compound & system & functional & remark & result \\
\hline
dissociative ionization of gas-phase BBr$_3$(CO) by electron impact to give BBr$_2$(CO)⁺ + Br + 2e⁻ & - & PBE0-D3(BJ)//ωB97X-D3(BJ) & not checked against measurements & thermodynamic threshold energy at 0 K 10.65 eV \\
amorphous HfO2 with 6.7 OH per nm² & reaction [C5HF6O2]* + Hf(NMe2)4 → NMe2* + [C5HF6O2]Hf(NMe2)3* (Hf(NMe2)4 = tetrakis(dimethylamido)hafnium) at a full inhibitor layer of hexafluoroacetylacetone (enol) (bound by Hhfac + OH* → C5HO2F6* + H2O; 2.5 per nm²), 1.19 nm² cell & rev-vdW-DF2//r²SCAN+rVV10 & not checked against measurements; from a constrained structure, not a true saddle; one patch of a glass that a learned potential made & saddle-point energy relative to the isolated reactants 3.13 eV; activation barrier from the adsorbed state 3.68 eV \\
amorphous phase of In-Ga-Zn-O with 5:1:3 cation stoichiometry & random O atom, defect-free & r²SCAN with half a core hole & such values missed their lab check; a learned potential made the glass & average O K-edge XAS onset for the 3 atoms with 2 In and 1 Zn nearest neighbors (σ$_{abs}$ = 0.25 Mb, 1 eV broadening, calibrated against the measured peak of ZnO) 531.03 eV; average O K-edge XAS onset for the 7 atoms with 2 In and 2 Zn nearest neighbors (σ$_{abs}$ = 0.25 Mb, 1 eV broadening, calibrated against the measured peak of ZnO) 531.69 eV; mean O K-edge absorption onset over the 4 sites bonded to 3 In (cross-section threshold 0.25 Mb, 1 eV broadening, calibrated to the measured ZnO peak) 531.10 eV; average O K-edge XAS onset for the 5 atoms with 3 In and 1 Zn nearest neighbors (σ$_{abs}$ = 0.25 Mb, 1 eV broadening, calibrated against the measured peak of ZnO) 531.50 eV; intensity-weighted mean energy of O K-edge absorption in the 528–548 eV range, averaged over 32 sites, with spectra broadened by 1 eV and calibrated to the measured peak of ZnO 538.59 eV; O K-edge XANES centroid energy (min. of 32 sites, range 528–548 eV, broadening 1 eV, calibrated to the expt. ZnO peak) 537.92 eV \\
germanium interstitial in amorphous SiO$_2$ & averaged over the lowest-energy site in each cell & HSE06 on r²SCAN geometries & not checked against measurements; a learned potential made the glass; charge or spin leaves the guest in some cells; an electronic state is unsure; this method may prefer other sites; inside a band & (3+/2+) defect level above the top of the valence band -0.80 eV \\
Al single atom + V_Se(top) in free-standing GaSe monolayer & - & RPBE on r²SCAN+rVV10 geometries & the same calculation in r2SCAN+rVV10 missed its lab check; a lower state that displaces an atom of the sheet isn't counted & maximum binding energy over all sites, relative to the free atom (positive = bound) 1.82 eV; ΔE at the most stable site, relative to an adatom on the defect-free sheet -1.25 eV \\
amorphous In-Zn-O with In:Zn = 1:2 & O atom (neighbours Zn at 1.92 Å (which has 4 O), Zn at 1.94 Å (3 O), Zn at 2.05 Å (4 O), In at 2.14 Å (6 O); 2.52 Å from the defect) at an O vacancy (charge 0; the missing O was bonded to 2 In and 2 Zn; nearest metals Zn at 1.7 Å, In at 1.8 Å, In at 2.1 Å, Zn at 2.9 Å and Zn at 3.5 Å) & r²SCAN ΔSCF & not checked against measurements; a learned potential made the glass; it may ionize in a larger cell & ΔBE(O 1s) relative to the O mean in the defect-free film 0.11 eV \\
Ru(0001), with a full layer of H in fcc hollows & C atom (in C4HF6; bonded to H and 2 C, and to Ru of the surface) of reacted hexafluorobutadiene (turned into C4HF6 (with H from the slab, on Ru)), coverage 0.99 per nm² & RPBE ΔSCF on r²SCAN+rVV10 geometries & not checked against measurements; other products may be lower & core-level C 1s binding-energy shift (relative to C bonded to 2 C and F in gaseous C4F6, after adding the adsorbate-free surface's work function) -4.86 eV \\
B1-phase Al$_{0.75}$Sc$_{0.25}$N with Gd occupying 16.7% of cation sites & relaxed lattice parameters and positions (zero stress), one Al$_{28}$Sc$_{12}$Gd$_8$N$_{48}$ SQS, no configurational averaging & HSE06 on r²SCAN+rVV10 geometries & the same calculation in r2SCAN+rVV10 missed its lab check & energy referenced to the wurtzite polymorph 210.0 meV per formula unit \\
wurtzite ZnO with Hf on 4.17% of the cation sites and compensating vacancies on 4.17% of the cation sites & stress-free, one quasi-random Zn44Hf2O48 cell, single domain & HSE06 & not checked against measurements & piezoelectric tensor element e33 0.72 C/m²; piezoelectric tensor element e31 -0.53 C/m²; piezoelectric tensor element e15 -0.40 C/m²; e$_{31}$,eff of a substrate-clamped thin film -0.97 C/m² \\
low-density amorphous structure of InGaZnO$_4$ at 4.75 grams per cubic centimetre & Zn atom (bonded to 4 O and 1 H; to 4 O without the defect; 2.05 Å from the defect) at interstitial H (charge -1; as H on metal; nearest metals Ga at 1.6 Å, Zn at 2.1 Å, Ga at 3.2 Å, Zn at 3.4 Å and In at 3.7 Å) & HSE06 on r²SCAN geometries & such values missed their lab check; a learned potential made the glass; usually not the lowest form at this charge & ⁶⁷Zn C_Q 35.7 MHz \\
Te-site P in free-standing 2H-WTe$_2$ single layer & - & HSE06 & not checked against measurements & formation energy when neutral (from black P and solid Te) 0.56 eV \\
hydrogen interstitial defect in a-Ga-Zn-O, Ga/Zn = 1/2 & realization no. 4 of the 156-atom cell & r²SCAN + transition-state theory & a learned potential made the glass; the activation energy is too high, to judge by measurements & common logarithm of the defect's diffusion coefficient in cm² s⁻¹, charge state +1, 100 °C -18.2; common logarithm of the defect's diffusion coefficient in cm² s⁻¹, charge state +1, 200 °C -14.6; common logarithm of the defect's diffusion coefficient in cm² s⁻¹, charge state +1, 300 °C -12.3; common logarithm of the defect's diffusion coefficient in cm² s⁻¹, charge state +1, 400 °C -10.6 \\
gas-phase reaction cyclo[C(CH3)CH2CH2CH2CH2CH] → cyclo[C(CH3)CH2CH2CH2CHCH] + H & - & a collision-limit estimate on PBE0-D3(BJ) with Lindemann falloff & not checked against measurements & log10(k$_{max}$ / s⁻¹) at 300 °C in 100 Pa N$_2$, with k$_{max}$ an upper bound on the rate constant -12.9 \\
nickel–niobium neutral-atom pair in isolation & most stable electronic state found, E = 0 for the dissociated atoms & scalar-relativistic MP2 & not checked against measurements; far from CCSD(T), as second order isn't enough & pair potential V(r) at r = 1.3 Å 18.14 eV; pair potential V(r) at r = 1.4 Å 8.178 eV; pair potential V(r) at r = 1.5 Å 2.590 eV; pair potential V(r) at r = 1.6 Å -0.360 eV; pair potential V(r) at r = 1.8 Å -3.585 eV \\
single hydrogen atom at an oxygen vacancy site in amorphous In-Ga-Zn oxide, cation ratio In:Ga:Zn = 10:1:1 & site mean, E$_F$ set to the CBM, μ values = ½E(O$_2$) and ½E(H$_2$) & HSE06 (relaxed in HSE06) & a learned potential made the glass; not checked against measurements & E^f (q = +1) 2.74 eV \\
reaction Al(acac)* → Al* + acac* on Al-terminated θ-CuAl2(001) precovered with 10.9 O per nm² & 1.46 nm² cell, acac: acetylacetonate & harmonic transition-state theory on RPBE//rev-vdW-DF2 & the surface itself rearranges; the layer rearranges into a lower form than its reference; the layer has a lower arrangement that the search missed; the saddle has no imaginary mode on a rigid slab; counts from the reactant's rearranged layer; the top may be too high, as its layer is in a higher form than the reactant's; may include a further rebuilding of the surface; the barrier may be too low, as DFT didn't follow the whole path & log10(k$_f$/s⁻¹) at 200 °C -15.7; log10(k$_f$/s⁻¹) at 300 °C -10.7; log10(k$_f$/s⁻¹) at 400 °C -7.2 \\
the reaction Zn(C2H5)(acac)* → Zn(acac)* + C2H5* on Ir(111) & acac: acetylacetonate & optB88-vdW//rev-vdW-DF2 & this method puts whole depositions too far uphill & ΔE of reaction with adsorbates at infinite separation -0.29 eV \\
wurtzite Al$_{0.67}$Sc$_{0.33}$N with hafnium substituted on 12.5% of cation sites and a compensating cation-vacancy concentration of 4.17% of cation sites & zero stress, one Al$_{24}$Sc$_{16}$Hf$_6$N$_{48}$ special quasirandom structure (SQS), single-domain & r²SCAN+rVV10 & - & clamped-ion elastic constant C33 349 GPa \\
[Zn(C$_2$H$_3$O$_3$)(H$_2$O)$_4$]+ (solvent: water) & octahedral, singlet, ligand bound by 1 alcohol OH and 1 carboxyl O, protonated at coordinated alcohol O; ligand, in any protonation state: glycolate & B3LYP-D4/C-PCM with no outer waters & - & harmonic frequency of the highest-energy normal mode 3828 cm^-1 \\
gas-phase DEA reaction SiCl$_2$I + e⁻ → SiClI + Cl⁻ & - & PBE0-D3(BJ)//ωB97X-D3(BJ) & not checked against measurements & thermodynamic threshold energy at 0 K -0.47 eV \\
gas-phase reaction SiH2Cl2 + HF → SiH2FCl + HCl & - & ωB97M-V//PBE0-D3(BJ) & - & ΔH$_{rxn}$ at 298 K -44.1 kJ mol⁻¹; Δ$_r$G (298 K, 1 bar) -46 kJ mol⁻¹; Δ$_r$G (500 K, 1 bar) -47 kJ mol⁻¹; Δ$_r$G (700 K, 1 bar) -48 kJ mol⁻¹ \\
2H-aluminum nitride & Fe at an interstitial site (Fe$_\text{i}$), 300 K, defect conc. 1E20/cm3, q = +1, 3 unpaired e⁻, relaxation-time approx., excl. free-carrier scattering & HSE06 (partly with r²SCAN force constants) + T-matrix and Boltzmann transport & the same calculation in r2SCAN missed its lab check on dopants that give free carriers; the defect's scattering is probably a little low; leaves out scattering by the defect's spin or reorientation & upper cutoff frequency for 50% of the cumulative phonon thermal conductivity 3.1 THz; phonon mean free path ℓ at which the normalised accumulated κ is 50% 560 nm \\
B-tantalum(V) oxide & H at an interstitial site (H$_\text{i}$) & HSE06 & a lower state may be missing; a charge may not be stable; not checked against measurements & photoluminescence linewidth at 300 K for recombination of a valence-band hole with the defect in charge state 0 0.63 eV \\
α-cristobalite SiO$_2$(101) surface with 4.9 single silanols/nm² & etch step (*O)GeF3 + H2O(g) → *OH + GeF3(OH)(g) (H2O breaking the last Ge-O back bond; once the site has reacted with 2 HF; Ge in place of the reacting Si atom; the site also has a dative bond to *OH), cell area 1.63 nm² & HSE06-D3(BJ)//r²SCAN+rVV10 & r2SCAN+rVV10 missed its lab check on barriers & activation energy from the adsorbed state 1.07 eV; ΔE$_{TS}$ vs. isolated reactants 0.30 eV; reverse activation barrier with respect to the adsorbed final state 0.96 eV; overall reaction barrier, taken as the greatest climb from any state to a later one on the energy profile including desorption 1.07 eV \\